Simulation summary

| formula | space group | case | theory | remark | mean NN distance [angstrom] | distance between the top and bottom atomic planes of the slab [angstrom] | shortest interatomic contact [angstrom] |
|---|---|---|---|---|---|---|---|
| Cu$_{3}$Ni | R-3m, no. 166 | (11-20) facet, 6.2 Å thick | PBEsol | - | 2.414 | 4.910 | 2.311 |
| GeSc$_{2}$ | P4/nmm, no. 129 | (100) facet, 10.1 Å thick | r2SCAN | - | 2.755 | 8.654 | 2.662 |
| Au$_{3}$Rh$_{2}$Y$_{3}$ | P-62m, no. 189 | (10-10) facet, 12.3 Å thick | r2SCAN | - | 2.792 | 10.75 | 2.735 |
| Al$_{3}$MnSi$_{2}$Y$_{3}$ | P-62m, no. 189 | (10-10) facet, 5.9 Å thick | PBEsol | not the ground state | 2.688 | 4.809 | 2.600 |